Compound & Space group & Theory & Result & observed \\
\hline
manganese neptunium titanium oxide (MnNpTiO6) & P-31c & r2SCAN+U shifted to the HSE06 gap & long-wavelength refractive index 2.37; clamped-ion dielectric permittivity ε(∞) 5.62; RI at 589 nm 2.54; optical birefringence (λ → ∞) 0.302; refractive-index anisotropy at 589 nm 0.362; Abbe's number 7.4 & - \\
CI2Sc2 & P-3m1 & r2SCAN+rVV10 shifted to the HSE06 gap & long-wavelength refractive index 2.90; clamped-ion dielectric permittivity ε(∞) 8.43; RI at 589 nm 3.77; optical birefringence (λ → ∞) 0.299; refractive-index anisotropy at 589 nm 0.820; direct optical absorption onset E_onset at 1 μm⁻¹ 1.97 eV & - \\
C8H8N4S & P-1 & r2SCAN+rVV10 shifted to the HSE06 gap & long-wavelength refractive index 1.92; clamped-ion dielectric permittivity ε(∞) 3.68; RI at 589 nm 2.00; optical birefringence (λ → ∞) 0.565; refractive-index anisotropy at 589 nm 0.674; Abbe's number 14 & - \\
chrysoberyl (Al2BeO4) & - & r2SCAN shifted to the HSE06 gap & long-wavelength refractive index 1.69; clamped-ion dielectric permittivity ε(∞) 2.86; RI at 589 nm 1.70; optical birefringence (λ → ∞) 0.007; refractive-index anisotropy at 589 nm 0.007; Abbe's number 98 & refractive index = 1.76 (chrysoberyl, cymophane), size of the birefringence = 0.009 (chrysoberyl, single crystal, at 589 nm) \\
Rb2CaPbCl6 & P21/c & r2SCAN+rVV10 shifted to the HSE06 gap & long-wavelength refractive index 1.74; clamped-ion dielectric permittivity ε(∞) 3.04; RI at 589 nm 1.78; optical birefringence (λ → ∞) 0.007; refractive-index anisotropy at 589 nm 0.008; Abbe's number 30 & - \\
rubidium gallium tin fluoride (RbGaSnF6) & P3 & r2SCAN shifted to the HSE06 gap & long-wavelength refractive index 1.58; clamped-ion dielectric permittivity ε(∞) 2.50; RI at 589 nm 1.60; optical birefringence (λ → ∞) 0.048; refractive-index anisotropy at 589 nm 0.054; Abbe's number 38 & - \\
At2Cl & C2 & r2SCAN+rVV10 shifted to the HSE06 gap & long-wavelength refractive index 2.65; clamped-ion dielectric permittivity ε(∞) 7.01; RI at 589 nm 3.38; optical birefringence (λ → ∞) 0.993; refractive-index anisotropy at 589 nm 1.657; direct optical absorption onset E_onset at 1 μm⁻¹ 2.25 eV & - \\
silver indium hafnium telluride (Ag3InHfTe4) & P-43m & r2SCAN+rVV10 shifted to the HSE06 gap & long-wavelength refractive index 2.81; clamped-ion dielectric permittivity ε(∞) 7.88; RI at 589 nm 3.36; direct optical absorption onset E_onset at 1 μm⁻¹ 2.10 eV; calculated absorption threshold measured from the band-gap energy 0.03 eV; direct optical absorption onset E_onset at 10 μm⁻¹ 2.62 eV & - \\
C4H6N4O2 & Cmcm & r2SCAN+rVV10 shifted to the HSE06 gap & long-wavelength refractive index 1.65; clamped-ion dielectric permittivity ε(∞) 2.72; RI at 589 nm 1.67; optical birefringence (λ → ∞) 0.183; refractive-index anisotropy at 589 nm 0.192; Abbe's number 55 & - \\
NaAg2GeF8 & P2/m & r2SCAN+rVV10 shifted to the HSE06 gap & long-wavelength refractive index 1.92; clamped-ion dielectric permittivity ε(∞) 3.69; RI at 589 nm 1.27; optical birefringence (λ → ∞) 0.985; refractive-index anisotropy at 589 nm 0.956; direct optical absorption onset E_onset at 1 μm⁻¹ 1.28 eV & - \\
cesium silver thorium selenide (Cs2Ag2ThSe4) & C2/m & r2SCAN+rVV10 shifted to the HSE06 gap & long-wavelength refractive index 2.41; clamped-ion dielectric permittivity ε(∞) 5.81; RI at 589 nm 2.61; optical birefringence (λ → ∞) 0.142; refractive-index anisotropy at 589 nm 0.224; direct optical absorption onset E_onset at 1 μm⁻¹ 2.47 eV & - \\
C7H9LiO9S & P-1 & r2SCAN+rVV10 shifted to the HSE06 gap & long-wavelength refractive index 1.73; clamped-ion dielectric permittivity ε(∞) 3.01; RI at 589 nm 1.78; optical birefringence (λ → ∞) 0.390; refractive-index anisotropy at 589 nm 0.459; Abbe's number 20 & - \\
AsCuTe2 & Pnma & r2SCAN+rVV10 shifted to the HSE06 gap & long-wavelength refractive index 4.56; clamped-ion dielectric permittivity ε(∞) 20.8; RI at 589 nm 4.21; optical birefringence (λ → ∞) 1.482; refractive-index anisotropy at 589 nm 0.507; direct optical absorption onset E_onset at 1 μm⁻¹ 0.84 eV & - \\
cesium lithium thorium selenide (Cs2Li2ThSe4) & C2/m & r2SCAN+rVV10 shifted to the HSE06 gap & long-wavelength refractive index 2.20; clamped-ion dielectric permittivity ε(∞) 4.83; RI at 589 nm 2.32; optical birefringence (λ → ∞) 0.079; refractive-index anisotropy at 589 nm 0.107; Abbe's number 13 & - \\
sodium manganese molybdenum fluoride (NaMn2MoF8) & Cmmm & r2SCAN+U shifted to the HSE06 gap & long-wavelength refractive index 1.51; clamped-ion dielectric permittivity ε(∞) 2.29; RI at 589 nm 1.53; optical birefringence (λ → ∞) 0.028; refractive-index anisotropy at 589 nm 0.029; Abbe's number 59 & - \\
barium magnesium indium phosphide (Ba2MgIn2P4) & C2/m & r2SCAN+rVV10 shifted to the HSE06 gap & long-wavelength refractive index 3.08; clamped-ion dielectric permittivity ε(∞) 9.50; RI at 589 nm 3.60; optical birefringence (λ → ∞) 0.155; refractive-index anisotropy at 589 nm 0.254; direct optical absorption onset E_onset at 1 μm⁻¹ 1.80 eV & - \\